crystal  space group  case  method  remark  result
orthorhombic CuGa<sub>2</sub>AsSe<sub>2</sub>(110) surface  Cmc2<sub>1</sub>  t<sub>film</sub> = 11.9 Å  SG4  -  electron affinity 3.97 eV
tetragonal NbW<sub>3</sub>Mo<sub>2</sub>  P4/mmm  Hf atom occupying a W lattice site (HfW) (next to 8 W), substituted fraction x = 1/12  SOGGA  -  density of states within about 0.4 eV of the Fermi level 0.457 states/eV per atom
rhombohedral Hf<sub>2</sub>InN  R-3m  -  SCAN+rVV10  -  density of states within about 0.4 eV of the Fermi level 0.367 states/eV per atom
TaRh  P4/mmm  (101) surface, 18.2 Å film  r2SCAN+SOC  -  work function 4.45 eV
cubic Nb<sub>3</sub>Ru  Fm-3m  Ti atom occupying a Nb lattice site (TiNb) (next to 8 Nb), substituted fraction x = 1/24  r2SCAN+D3(BJ)-ATM  -  density of states within about 0.4 eV of the Fermi level 0.624 states/eV per atom
hexagonal Ti<sub>2</sub>RhGa<sub>3</sub>  P6<sub>3</sub>/mmc  -  r2SCAN+SOC  -  density of states within about 0.4 eV of the Fermi level 0.547 states/eV per atom
tetragonal Sn<sub>4</sub>S<sub>5</sub>  I4/m  -  LDA  -  density of states within about 0.2 eV of the Fermi level 0.415 states/eV per atom
rhombohedral Ge<sub>6</sub>SnTe<sub>8</sub>  R-3  2D form, 1 ML  rev-vdW-DF2  -  ionization potential 5.25 eV
CsRb3TeSSe4  Cm  -  PBE0  -  calculated band gap 2.55 eV
rhombohedral ordered In<sub>0.875</sub>Ga<sub>0.125</sub>Se  R3m  2D form, 2-layer slab  rVV10  doubtful  electron affinity 5.03 eV
cubic TiCu<sub>2</sub>Al  Fm-3m  vanadium atom occupying a Ti lattice site, doped with 25% vanadium  PBEsol  doubtful  net spin moment of the cell 1.99 μB
thortveitite-type In<sub>2</sub>Si<sub>2</sub>O<sub>7</sub>  -  Co atom occupying a Si lattice site (CoSi), substituted fraction x = 1/8  HSE06  -  calculated widest gap near the Fermi level 2.821 eV; calculated gap between filled and empty levels 2.821 eV; net spin moment of the cell 5 μB; largest spin moment on one atom 3.259 μB
YMn7O12  Im-3  -  HSE06  not the ground state  density of states within about 0.4 eV of the Fermi level 0.110 states/eV per atom; spin polarisation near the Fermi level 100 %; largest spin moment on one atom 3.646 μB
trigonal Sc<sub>3</sub>AgZn<sub>8</sub>  P3m1  -  r2SCAN  -  volume 16.1 Å³ per atom
tetragonal LaNiRuGe<sub>2</sub>  I-4m2  neutral Ge on the Ni site (GeNi), 25-atom cell, chemical potentials of the pure elements  r2SCAN  -  formation energy 1.69 eV
Hf<sub>2</sub>TaSe<sub>6</sub>  -  neutral Hf on the Ta site (HfTa) in a sheet, periodic cell with 36 atoms  r2SCAN  -  work function 5.01 eV